Calculated properties

Formula & System & Functional & Remark & Result \\
\hline
displacement of 2 H$_{2}$O from [Ni(H$_{2}$O)$_{6}$]²⁺(aq) by C$_{2}$H$_{3}$O$_{3}$⁻(aq) to form [Ni(C$_{2}$H$_{3}$O$_{3}$)(H$_{2}$O)$_{4}$]⁺(aq) & ligand, in any protonation state: glycolate & ωB97M-V/C-PCM//B3LYP-D4 with no outer waters & the same calculation in ωB97M-V/SMD missed its lab check & log₁₀ K$_{bind}$ (25 °C) 9.8 \\
reaction of [Fe(H$_{2}$O)$_{6}$]³⁺ with C$_{2}$H$_{4}$NO$_{2}$⁻ in water to give [Fe(C$_{2}$H$_{5}$NO$_{2}$)(OH)(H$_{2}$O)$_{4}$]²⁺ and H$_{2}$O & ligand, in any protonation state: glycinate & r²SCAN-D4/SMD//B3LYP-D4 with no outer waters & the same calculation in ωB97M-V/SMD missed its lab check; the method's mean absolute error on like measurements is 8.8 log units & log₁₀ K$_{bind}$ (25 °C) 27.4 \\
[Mn(H$_{2}$O)$_{6}$]²⁺(aq) + NH$_{3}$(aq) ⇌ [Mn(NH$_{3}$)(H$_{2}$O)$_{6}$]²⁺(aq) & - & ωB97M-V/C-PCM//B3LYP-D4 with no outer waters & the same calculation in ωB97M-V/SMD missed its lab check & log₁₀ K$_{bind}$ (25 °C) 1.4 \\
displacement of 2 H$_{2}$O from [Cu(H$_{2}$O)$_{6}$]²⁺(aq) by CHN$_{4}$⁻(aq) to form [Cu(CHN$_{4}$)(H$_{2}$O)$_{4}$]⁺(aq) & ligand, in any protonation state: tetrazolate & ωB97M-V/SMD//B3LYP-D4 with no outer waters & this method missed its lab check; the method's mean absolute error on like measurements is 8.1 log units & log₁₀ K$_{bind}$ (25 °C) 9.0; standard Gibbs free energy of reaction at 25 °C -51.1 kJ mol⁻¹ \\